amorphous multicomponent oxide with In, Ga and Zn cations in a mole ratio of 3:1:1, O atom (bonded to 2 In and 1 Ga at 1.87 to 2.17 Å), undefected host, quenched structure no. 3 by r2SCAN with semicore states (remark: such values missed their lab check; a learned potential made the glass) -> ¹⁷O quadrupolar coupling constant C_Q 4.86 MHz
an O vacancy near the interface of amorphous Al2O3 on amorphous InGaZn4O7, 6.7 Å into the amorphous InGaZn4O7 from interface 2, at a site bonded to 1 Ga + 1 In + 1 Zn by HSE06 hybrid DFT (remark: one site in one model; a metastable level; the glass itself may hold the carrier; not converged with the cell's size; a lower structure may be missing; this method missed its lab check) -> vertical charge transition level above the VBM of amorphous InGaZn4O7 (charge +2 → +1) 2.81 eV, lattice relaxation energy following the vertical +2 → +1 transition 0.72 eV, vertical charge transition level above the VBM of amorphous InGaZn4O7 (charge +1 → +2) 1.00 eV, lattice relaxation energy following the vertical +1 → +2 transition 1.09 eV, offset ΔQ of the potential energy minima in the configuration coordinate diagram, +2/+1 5.4 amu^½ Å
O_i near the a-Al2O3/a-InGaZnO4 interface, amorphous InGaZnO4 layer, 1.5 Å away from interface 1, bonded to 1 oxygen when the charge is +2, and to 1 aluminum and 1 gallium when it is -2 by HSE06 hybrid DFT (remark: one site in one model; its depth differs with its charge) -> net spin moment of the cell at charge -1 1 μB, shortest bond distance from the O atom, to a neighbouring Al, charge state -1 1.74 Å, Q(O) from IAO analysis, charge state -1 -0.79 e, maximum Hirshfeld spin moment on a single atom (O), charge state -1 0.50 μB
elementary step SiHI2* + * → SiHI* + I* on CoSi2(111) with Si termination by harmonic transition-state theory on optB88-vdW//rev-vdW-DF2 (remark: the same calculation in rev-vdW-DF2 missed its lab check on barriers) -> log10 of the forward rate constant in s⁻¹ at 200 °C 11.8, log10 of the forward rate constant in s⁻¹ at 300 °C 11.9, log10 of the forward rate constant in s⁻¹ at 400 °C 12.0, log10 of the reverse rate coefficient in s⁻¹ per surface site at 300 °C, for unit coverages of the reacting species 8.4
isolated Bi atom on a suspended pristine 1H-WSe2 monolayer, adsorption configuration, supercell of 81 atoms excluding the adatom by HSE06+rVV10 on r2SCAN+rVV10 geometries -> E_HOMO − E_vac (atom side) -5.36 eV, E_LUMO vs. vacuum level on the side with the atom -3.48 eV
zinc blende GaAs, Li incorporated on the Ga sublattice (Li_Ga), charge state -2, free-carrier scattering neglected by HSE06 (partly with r2SCAN force constants) + T-matrix and Boltzmann transport (remark: the same calculation in r2SCAN missed its lab check on dopants that give free carriers; the defect's scattering is probably a little low; the change in the bonds probably reaches beyond the atoms calculated; from a small supercell, whose images affect the defect strongly) -> phonon thermal conductivity at 300 K and a defect density of 1 × 10¹⁷ cm⁻³ 46.1 W/m·K, lattice thermal conductivity at 300 K for a defect concentration of 1 × 10¹⁸ cm⁻³ 45.6 W/m·K, phononic thermal conductivity at 300 K with 1 × 10¹⁹ defects per cubic centimetre 41.5 W/m·K, k_ph (300 K, defect conc. 1e20 cm⁻³) 25.5 W/m·K, lattice thermal conductivity at 300 K for a defect concentration of 1 × 10²¹ cm⁻³ 9.73 W/m·K
Ta3Be2 [No. 127], r2SCAN-relaxed structure by r2SCAN + spin-orbit coupling -> G/A (ballistic) across (001) 0.940 ×10¹⁵ S/m², G/A (ballistic) across (100) 0.672 ×10¹⁵ S/m², G/A (ballistic) across (110) 0.638 ×10¹⁵ S/m², G/A (ballistic) across (101) 0.912 ×10¹⁵ S/m², G/A (ballistic) across (111) 0.873 ×10¹⁵ S/m²
intermediate in the aqueous oxidation of the Si-Si bond of SiF-Si across the dimer of a nine-atom cage cut from Si(100) and capped with H (a cluster model of silicon) by H2O2, 3 further explicit waters, etchant at 1 mol/L, multistep oxidation; at this point: adduct by ωB97M-V/SMD//B3LYP-D4 -> WBI(Si–Si_leaving) 0.73, charge of the central Si in Knizia's intrinsic atomic orbital scheme 0.77 e, IAO charge q(Si) of the leaving atom -0.09 e, Wiberg bond order (WBO) of the new silicon–oxygen bond 0.59
α-cristobalite SiO2(101) with 4.9 single silanols per nm², band of the umbrella of CH3 bonded to C (mixed with the wag of CH2 bonded to C and N; 3 modes per cell) at the reacting site after the step O-H* + Hf(NEtMe)4 → O-Hf(NEtMe)3* + HNEtMe, 1.6 nm² cell by r2SCAN+rVV10 (remark: not checked against measurements; the product may have lower forms) -> IR intensity per cell with the field normal to the surface 6.7 km/mol
bare monoclinic HfO2(-111), intact adsorbed HCOOH, coverage 0.76 per nm² by r2SCAN on r2SCAN+rVV10 geometries (remark: at best metastable, as a reacted form is lower) -> vacuum-level shift upon adsorption (vs. the adsorbate-free surface) -0.23 eV
amorphous multicomponent oxide with In, Ga and Zn cations in a mole ratio of 2:1:1, O atom (bonded to 3 In and 1 Ga at 1.99 to 2.44 Å), undefected host, quenched structure no. 3 by HSE06 on r2SCAN geometries (remark: such values missed their lab check; a learned potential made the glass) -> ¹⁷O quadrupolar coupling constant C_Q -2.65 MHz
elementary step MoBr4* + SiH3* → MoBr3* + SiH3Br* on Si-terminated Mo3Si(110) by optB88-vdW//rev-vdW-DF2 (remark: the same calculation in rev-vdW-DF2 missed its lab check; only an estimate, as no saddle converged) -> activation energy relative to the separately adsorbed reactants 0.92 eV